Simulation summary

AM05 run on MgLa2Zn4Si3 [C222], Li substituting for Zn (site 1 of 3), 1 in 12 finished: N(E) within ~0.4 eV of EF = 0.298 states/eV per atom
rVV10 run on WTaS2Se2 [No. 160], As_S (next to 3 W), 12.5% As doping (remark: doubtful: the cells may differ in a second way, such as a distortion that only some of them made, so their differences needn't come from the stated change) finished: N(E) within ~0.4 eV of EF = 0.518 states/eV per atom
SG4 run on 1T-TaS2 finished: N(E) within ~0.4 eV of EF = 0.454 states/eV per atom
r2SCAN+SOC run on GaYSr [No. 129], neutral V_Y, simulation box of 24 atoms finished: N(E) within ~0.4 eV of EF = 0.828 states/eV per atom
DFT-LDA run on MoTiS2Se2 [No. 156] finished: N(E) within ~0.4 eV of EF = 0.306 states/eV per atom
r2SCAN+rVV10 run on Y5Sb3 [No. 193], Lu_Y (15-fold site), 1-in-20 replacement finished: N(E) within ~0.4 eV of EF = 0.705 states/eV per atom
HSE06 hybrid DFT run on Al2Pt2Ba [No. 129], neutral V_Ba, simulation box of 30 atoms finished: N(E) within ~0.4 eV of EF = 0.428 states/eV per atom
DFT (PBEsol) run on L12 MnNi3 [Pm-3m], Cd substituting for Mn, 1 in 8 finished: N(E) within ~0.4 eV of EF = 1.192 states/eV per atom, spin polarisation near the Fermi level = 11.58 %, net spin magnetisation per cell = 33.22 μ_B, largest local spin magnetic moment μ_spin = 3.118 μ_B